Calculated properties

At the HSE06 level, intermetallic Ba<sub>2</sub>Ir<sub>3</sub>RhGa<sub>10</sub> in Cm, #8 (remark: doubtful: the cell and its end members may not have kept one structure) shows a formation energy referenced to the Immm phases of BaIr<sub>2</sub>Ga<sub>5</sub> and BaRh<sub>2</sub>Ga<sub>5</sub> of -0.195 meV/atom.